Calculated properties

La₃CoGe₂ (space group #62) was studied in r²SCAN, where its field gradient Vzz (Co) equals 7.81 ×10²¹ V/m², its field gradient's asymmetry (Co) equals 0.08, its quadrupole coupling size (Co) equals 79.3 MHz and its highest NQR line (Co) equals 17.0 MHz.